DFT results

r²SCAN with HSE06 band edges predicts that Pt3Co on amorphous SiO2 (remark: a learned potential made the glass; doubtful) has a p-type Schottky barrier height of 4.16 eV.
r²SCAN+rVV10 gives the vanadium aluminum carbide (0001)/silver indium selenide (101) interface a shortest interatomic distance across the interface of 2.41 Å and a dipole-induced potential shift at the interface of -0.226 eV.
DFT (r2SCAN) predicts that KHf2(PO4)3 in R-3c has a shear modulus of 53 GPa and a Young's modulus of 141 GPa.
r²SCAN+rVV10 gives the tetrapalladium sulfide (001)/trinickel silicide (100) interface a work of separation W_sep of 4.06 J/m^2, a shortest interatomic distance across the interface of 2.45 Å and a contact potential difference V_CPD of -0.400 eV.
r²SCAN+rVV10 gives the hexagonal niobium nitride (10-10)/barium zirconate (100) interface (remark: this method failed a lab check: work of separation) a work of separation W_sep of 1.92 J/m^2.
r²SCAN+rVV10 with HSE06 band edges predicts that the niobium ditelluride (20-1)/cubic cadmium sulfide (110) interface (remark: this method failed a lab check: a barrier's change between two metals on one substrate) has an n-type Schottky barrier height of 0.719 eV and a p-type Schottky barrier height of 1.39 eV.
r²SCAN+rVV10 gives the strontium hydride (001)/zirconium silicate (100) interface a work of separation W_sep of 1.37 J/m^2, a shortest interatomic distance across the interface of 1.96 Å and a dipole-induced potential shift at the interface of -1.26 eV.
r²SCAN+rVV10 predicts that Fm-3m InTe(111) on P-6m2 WC(10-11) has a work of separation W_sep of 1.81 J/m^2, a shortest interatomic distance across the interface of 2.68 Å and a contact potential difference V_CPD of 0.783 eV.
r²SCAN+rVV10 with HSE06 band edges predicts that rhenium(0001)/1L-InSe (remark: the sheet didn't stay whole; this method failed a lab check: a barrier's change between two contacts, against spectra) has an n-type Schottky barrier height of 0.738 eV and a p-type Schottky barrier height of 1.67 eV.
DFT (r2SCAN) gives Hf2NiAl3 in R-3m a volumetric mass density of 8.53 g/cm³, a decomposition energy ΔE_d (compound minus competing phases) of 11 meV per atom, a cohesive energy per atom of 5.28 eV/atom and an electronic DOS g(E_F) of 0.32 per eV per atom.
r²SCAN+rVV10 with HSE06 band edges predicts that Fm-3m CoO(100) on C2/m Ga2O3(100) has a hole barrier from CoO into Ga2O3 of 2.32 eV and an electron barrier from Ga2O3 into CoO of 1.76 eV.
r²SCAN+rVV10 with HSE06 band edges gives silver(001) in contact with sodium fluoride (110) (rock salt structure) an n-type Schottky barrier height of 3.69 eV.